Calculated properties

At the G0W0 with spin-orbit coupling level, ZnBe2Te3 (Cc) shows a calculated energy gap of 2.9 eV.